WMoSeTe3, neutral Mo-on-W antisite in a sheet, 36-atom cell
functional: HISS
remark: doubtful
electron affinity χ: 4.0 eV

Hg$_{2}$Cu$_{4}$Ge$_{2}$Te$_{7}$S (space group P1)
functional: WC
remark: doubtful: it includes the strain energy of another functional's geometry
ΔH$_{f}$: 0.0 eV/atom

CoMnCrSi (space group F$\bar{4}$3m), neutral manganese on the silicon site, 32-atom cell, from the pure elements
functional: SevenNet-l3i5 (machine-learned potential)
formation enthalpy: 1.6 eV

Cu5Sn (space group F-43m), neutral Cu vacancy (6-fold site), 24-atom cell
functional: r²SCAN
mean outward relaxation of the nearest neighbours around the defect: -0.109 Å
displacement d$_{max}$ of the most displaced host atom: 0.172 Å

Mo$_{4}$W$_{4}$Nb$_{3}$Ta$_{3}$ (space group Cmmm)
functional: HSE
calculated E$_{g}$: 0.0 eV

WVS₃Te (space group P3m1, #156), substitutional P on the S site (P_S) (site 5 of 6), 1 in every 18 substituted
functional: rVV10
mean density of states in a window of roughly ±0.4 eV centred on E$_{F}$: 0.355 states/eV per atom
spin polarization P close to the Fermi level: -13.85 %
net spin magnetization integrated over the cell: 2.483 μ_B
highest spin moment of any atom: 0.701 μ_B

Sc$_{7}$Y (space group Fm$\bar{3}$m), zirconium on the yttrium site, 1 in 4
functional: LDA
mean density of states in a window of roughly ±0.4 eV centred on E$_{F}$: 1.845 states/eV per atom

ZnCdS$_{2}$ (space group P3m1), neutral vacancy on the cadmium sublattice (site 3 of 3), 36-atom cell
functional: GGA-PBEsol
mean outward relaxation of the nearest neighbours around the defect: -0.208 Å
displacement d$_{max}$ of the most displaced host atom: 0.247 Å

(100) Pt$_{4}$Ta surface (space group I4/m), 12.5 Å film
functional: r²SCAN
surface energy: 2.3 J/m²

SnWS$_{4}$ (space group Cm)
functional: r²SCAN
remark: doubtful: it includes the strain energy of another functional's geometry
ΔH$_{f}$: -0.4 eV/atom

NaCs$_{3}$Te$_{4}$ (space group Immm)
functional: PET-MAD-S 1.6 (machine-learned potential)
volume per atom: 50 Å³ per atom

CuCo$_{2}$Nb (space group Fm$\bar{3}$m)
functional: HSE
calculated E$_{g}$: 0.0 eV

Pt$_{2}$Nb (space group Immm), antimony on the niobium site, 1 in 9
functional: HSE
substitution energy: 2.2 eV

ScInN2 (space group P3m1), (11-20) surface, 8.9 Å film
functional: HSE
average nearest-neighbor distance ⟨d$_{NN}$⟩: 2.068 Å
film thickness t from the outermost nuclear positions: 7.210 Å
shortest interatomic contact: 1.947 Å

Y3MnAl3Si2 (space group P-62m)
functional: MS2
ΔH$_{f}$: -0.6 eV/atom

LaHfAu2Ga2 (space group Amm2)
functional: r²SCAN
mean density of states in a window of roughly ±0.4 eV centred on E$_{F}$: 0.589 states/eV per atom

(100) ZnAgMn surface (space group P4/nmm), 4.2 Å film
functional: GGA-PBEsol
remark: doubtful: the cell's symmetry or starting geometry may have kept it from a lower structure
mean density of states in a window of roughly ±0.2 eV centred on E$_{F}$: 0.518 states/eV per atom
spin polarization P close to the Fermi level: 4.41 %
highest spin moment of any atom: 1.793 μ_B

(11$\bar{2}$0) W$_{2}$NbZrN$_{4}$ surface (space group P$\bar{6}$m2), 4.4 Å film
functional: r²SCAN
average nearest-neighbor distance ⟨d$_{NN}$⟩: 2.028 Å
film thickness t from the outermost nuclear positions: 3.041 Å
shortest interatomic contact: 1.990 Å

(110) TcCs$_{2}$Br$_{6}$ surface (space group Fm$\bar{3}$m), 11.1 Å film
functional: MACE-MPA-0 (machine-learned potential)
surface energy: 0.1 J/m²

BiAlO3, (100) film, about 8 Å thick (on the ordered crystal's own axes), with Sc for the outermost Bi
functional: r²SCAN
electron affinity χ: 3.0 eV

(101) Al$_{6}$Cu surface (space group I4/mmm), 8.4 Å film
functional: TM
remark: doubtful: it includes the strain energy of another functional's geometry
surface energy: 1.5 J/m²

(010) Fe$_{11}$Si surface (space group Cmmm), 11.8 Å film
functional: HSE
mean density of states in a window of roughly ±0.2 eV centred on E$_{F}$: 0.398 states/eV per atom
spin polarization P close to the Fermi level: -49.61 %
highest spin moment of any atom: 3.143 μ_B

rock-salt TiN (space group Fm-3m)
functional: LAK
mean density of states in a window of roughly ±0.4 eV centred on E$_{F}$: 0.412 states/eV per atom

Fe$_{6}$B$_{2}$Si (space group Immm), manganese on the iron site (10-fold site), 1 in 24
functional: SOGGA
mean density of states in a window of roughly ±0.4 eV centred on E$_{F}$: 0.909 states/eV per atom
spin polarization P close to the Fermi level: -29.65 %
net spin magnetization integrated over the cell: 42.07 μ_B
highest spin moment of any atom: 2.254 μ_B